DFT results

DD-r2SCAN predicts that Zn on Hf's site in HfZrO4 (Pc) (net spin 0 μB at charge 0 and 1 μB at charge -1) (remark: a lower electronic state was found; one charge is never the lowest (negative U); such values missed their lab check) has a relaxation energy (charge 0, from the geometry of charge -1) of 2.87 eV and a relaxation energy (charge -1, from the geometry of charge 0) of 4.33 eV.

hybrid DFT (HSE06) gives a complex of an indium vacancy defect and indium-site zinc in bixbyite indium oxide (6-fold O-coordinated In site (mean distance 2.18 Å) and 6-fold O-coordinated In site (mean distance 2.19 Å), total magnetic moment 2 μB for q = 0 and 1 μB for q = -1) (remark: such values missed their lab check) a relaxation energy (charge 0, from the geometry of charge -1) of 1.36 eV, a Huang Rhys factor (charge 0, from the geometry of charge -1) of 50, an effective phonon energy (charge 0, along the 0/-1 configuration coordinate) of 24 meV and an effective phonon energy (charge -1, along the 0/-1 configuration coordinate) of 29 meV.

DD-r2SCAN predicts that a complex of silicon-site magnesium and silicon-site beryllium in 4H-silicon carbide (P6$_{3}$mc) (Si(k) and Si(k) sites, total magnetization 0 μ_B (q = -2) and 1 μ_B (q = -3), metastable structure at q = -3) (remark: the spin is unsure; the pair isn't bound at some charges; such values missed their lab check) has a relaxation energy (charge -2, from the geometry of charge -3) of 0.41 eV, a Huang Rhys factor (charge -2, from the geometry of charge -3) of 6.5, an effective phonon energy (charge -2, along the -2/-3 configuration coordinate) of 55 meV, a relaxation energy (charge -3, from the geometry of charge -2) of 0.46 eV, a Huang Rhys factor (charge -3, from the geometry of charge -2) of 6.6 and an effective phonon energy (charge -3, along the -2/-3 configuration coordinate) of 64 meV.

hybrid DFT (HSE06) gives Li on Zn's site next to interstitial F in InGaZnO4 (P2/m) (with its cations ordered, net spin 3 μB at charge +1 and 2 μB at charge 0, in a metastable form at charge 0) (remark: the same atoms are lower as another defect; from an extrapolated curve; such values missed their lab check) a relaxation energy (charge +1, from the geometry of charge 0) of 0.79 eV and a Huang Rhys factor (charge +1, from the geometry of charge 0) of 26.

DD-r2SCAN predicts that a complex of a vanadium interstitial defect and a substitutional gold dopant in diamond cubic silicon (total spin moment of 1 μB in the +1 charge state and 2 μB in the 0 charge state) (remark: may be a broken-symmetry spin state; such values missed their lab check) has a relaxation energy (charge +1, from the geometry of charge 0) of 0.06 eV, a Huang Rhys factor (charge +1, from the geometry of charge 0) of 3.3, an effective phonon energy (charge +1, along the +1/0 configuration coordinate) of 19 meV, a relaxation energy (charge 0, from the geometry of charge +1) of 0.05 eV, a Huang Rhys factor (charge 0, from the geometry of charge +1) of 2.7 and an effective phonon energy (charge 0, along the +1/0 configuration coordinate) of 18 meV.

DFT (r2SCAN) gives a complex of a nitrogen vacancy defect and silicon-site hafnium in β-silicon nitride (at the N site with 3 Si neighbors (average distance 1.73 Å), spin moment 1 μB in the +2 charge state and 0 μB in the +1 charge state) (remark: one charge is never the lowest (negative U); one charge would lose its carrier to a band; such values missed their lab check) a relaxation energy (charge +1, from the geometry of charge +2) of 1.69 eV.

hybrid DFT (HSE06) gives oxygen-site nitrogen in theta-alumina (oxygen site having 3 aluminum neighbours, mean distance 1.83 Å, excess of spin-up over spin-down worth 1 μB at charge +2 and 0 μB at charge +1, charge +1 relaxed to a metastable form) (remark: such values missed their lab check) a relaxation energy (charge +2, from the geometry of charge +1) of 2.04 eV, a Huang Rhys factor (charge +2, from the geometry of charge +1) of 40, an effective phonon energy (charge +2, along the +2/+1 configuration coordinate) of 46 meV, a relaxation energy (charge +1, from the geometry of charge +2) of 1.79 eV, a Huang Rhys factor (charge +1, from the geometry of charge +2) of 37 and an effective phonon energy (charge +1, along the +2/+1 configuration coordinate) of 42 meV.

hybrid DFT (HSE06) gives Mg on Hf's site next to interstitial H in monoclinic HfO2 (P21/c) (net spin 0 μB at charge +1 and 1 μB at charge 0) (remark: one charge is never the lowest (negative U); from an extrapolated curve; such values missed their lab check) a relaxation energy (charge +1, from the geometry of charge 0) of 3.11 eV and a relaxation energy (charge 0, from the geometry of charge +1) of 4.29 eV.

DD-r2SCAN predicts that a tantalum interstitial defect in wurtzite gallium nitride (total spin moment of 0 μB in the +3 charge state and 1 μB in the +2 charge state) (remark: the same atoms are lower as another defect; such values missed their lab check) has a relaxation energy (charge +3, from the geometry of charge +2) of 0.67 eV, a Huang Rhys factor (charge +3, from the geometry of charge +2) of 28, an effective phonon energy (charge +3, along the +3/+2 configuration coordinate) of 20 meV, a relaxation energy (charge +2, from the geometry of charge +3) of 0.65 eV, a Huang Rhys factor (charge +2, from the geometry of charge +3) of 37 and an effective phonon energy (charge +2, along the +3/+2 configuration coordinate) of 14 meV.